DFT results

formula, symmetry, system, functional, result
Zn2NiO4, No. 91, -, "derived from HSE06, and from the study of doping limits (r2SCAN, against HSE06's band edges)", width of the Fermi-level window between the doping limits 0.89 eV
LaSb3S6, No. 11, -, r2SCAN+D4, formation energy from the elements -0.87 eV atom⁻¹
Ti6Fe5In2, No. 166, -, DFT (r2SCAN), bulk modulus B0 114 GPa
(120)-oriented WMoCo2B2 surface, No. 31, without spin polarization, DFT (r2SCAN), E_surf 3.34 J m⁻²
LiMgInTe3, No. 1, -, HSEsol, V/N 32.6 Å³ per atom
RbYO2, R-3m, -, r2SCAN+rVV10, net magnetic moment μ 0.00 μ_B/atom
SmAl4C3N, No. 12, -, revTPSS, calculated density 4.63 g/cm^3
(121)-oriented orthorhombic CdTiO3 surface, No. 62, -, DFT (r2SCAN), E_surf 1.12 J m⁻²
Al9Si8Te8, No. 166, -, DFT (r2SCAN), net magnetic moment μ 0.00 μ_B/atom
Ta3Os, No. 223, -, DFT (r2SCAN), net magnetic moment μ 0.00 μ_B/atom
zinc-blende CdSe, No. 216, "neutral Se monovacancy, Se-rich conditions", r2SCAN+rVV10, E_f 3.00 eV
Ca2CoSi, No. 129, -, DFT (r2SCAN), V/N 24.6 Å³ per atom
WRe3Fe4P4, No. 26, -, DFT (r2SCAN), net magnetic moment μ 0.00 μ_B/atom
KAl7Si2F30, No. 148, -, DFT (r2SCAN), net magnetic moment μ 0.00 μ_B/atom
CaAg2O4, No. 15, -, DFT (r2SCAN), calculated density 4.97 g/cm^3; E_compound − E_competing phases 135 meV atom⁻¹; cohesive energy (E_coh) 3.72 eV atom⁻¹
La7Se10, No. 2, -, DFT (r2SCAN), V/N 34.0 Å³ per atom